DFT results

Formula	System	Theory	Remark	Result
otherwise hydrogen-covered silicon (111) surface	reaction Br* + H* → HBr(g) (recombinative desorption) at two neighbouring top atoms (Si-Br and Ge-H), 1.15 nm² cell	r2SCAN+rVV10	the saddle may be that of another motion	zero-point vibrational energy correction to the barrier height -0.05 eV
H-terminated Si(110) (one H per surface Si atom)	etch step (*Si)(*SiH)2SiF + HF(g) + HF(g) → (*SiH)2SiF2 + *SiH + HF(g) (HF breaking the Si-Si back bond, with a second HF as the proton's relay), 1.25 nm² cell	r2SCAN+rVV10	-	ZPE correction to the activation energy from the adsorbed state -0.10 eV; transition-state ZPVE relative to that of the separated reactants 0.04 eV; zero-point energy correction to the co-adsorption energy of the two reactant molecules 0.14 eV; ZPE contribution to the overall reaction energy (reactants and products both separated) 0.02 eV
chlorine-passivated germanium (111) surface	reaction GeH4(g) + Cl* → H* + GeH3Cl(g) (exchange with a surface group; the two bonds swap partners) at a surface Ge atom, 1.25 nm² cell	r2SCAN+rVV10	-	zero-point energy correction to the activation energy from the adsorbed state -0.02 eV; change in the transition-state energy on including ZPE, versus separated reactants 0.01 eV; zero-point energy correction to the adsorption energy before reaction 0.02 eV; ΔE_ZPE of the overall reaction, from separated reactants to separated products 0.02 eV
α-cristobalite SiO2(101) with single silanols (one OH per surface Si) at 4.9 per nm²	reaction O-Mo(NtBu)2(NMe2)* + NH3 → O-Mo(NtBu)2(NH2)* + HNMe2 (co-reactant's ligand exchange; following O-H* + Mo(NtBu)2(NMe2)2 → O-Mo(NtBu)2(NMe2)* + HNMe2; the grafted Mo is bonded to one O of the surface), 1.63 nm² cell	r2SCAN+rVV10	-	zero-point energy correction to the activation energy from the adsorbed state -0.12 eV; change in the transition-state energy on including ZPE, versus separated reactants -0.01 eV; zero-point energy correction to the adsorption energy before reaction 0.10 eV; ΔE_ZPE of the overall reaction, from separated reactants to separated products 0.04 eV
amorphous Si3N4 with 4.3 F and 4.3 NH per nm²	etch step (*N)3SiF + HF(g) → (*N)2SiF2 + *NH (HF breaking the Si-N back bond), at the Si that starts bonded to F at 1.58, N at 1.73, N at 1.77 and N at 1.80 Å, whose 1.80 Å bond breaks, 1.16 nm² cell	r2SCAN+rVV10	one patch of a glass that a learned potential made; one site of one small amorphous model; the surface is metastable, as it has a lower form	ZPE correction to the activation energy from the adsorbed state -0.07 eV; transition-state ZPVE relative to that of the separated reactants 0.01 eV; ZPE correction to the reactant adsorption energy 0.07 eV
GaAs(110), with one OH on each top Ga and one H on each top As	etch step *AsH + HF(g) → F (on 1 Ga) + *AsH-H (HF splitting its H-F bond), 1.35 nm² cell	r2SCAN+rVV10	the surface is metastable, as it has a lower form	zero-point correction to the activation barrier from the adsorbed state -0.02 eV; difference in zero-point vibrational energy between the transition state and the separated reactants 0.05 eV; zero-point correction to the adsorption energy before reaction 0.07 eV; zero-point contribution to the reaction energy, referenced to the separated reactants and taken to the product 0.05 eV
bare InAs(110)	reaction Al(CH3)3(g) → Al(CH3)2* + CH3* (dissociative adsorption; Al(CH3)2 goes to the As atom and CH3 to the In atom) at two bonded surface atoms (bare In and bare As), 1.57 nm² cell	r2SCAN+rVV10	-	zero-point energy correction to the activation energy from the adsorbed state -0.01 eV; change in the transition-state energy on including ZPE, versus separated reactants 0.05 eV; zero-point energy correction to the adsorption energy before reaction 0.06 eV; ΔE_ZPE of the product state, referenced to the separated reactants 0.05 eV
otherwise clean Si(001)-(2×1) with one subsurface P atom directly below the reaction site	reaction SiH2Cl* → SiH2* + Cl* (decomposition of an adsorbed fragment; the group's Cl moves to a surface Si atom that is three or more bonds from its site, and its Si atom bonds to a surface Si atom that is two bonds from its site) at the two atoms of one dimer (Si-SiH2Cl and Si-Cl), 2.36 nm² cell	r2SCAN+rVV10	-	zero-point vibrational energy correction to the barrier height -0.02 eV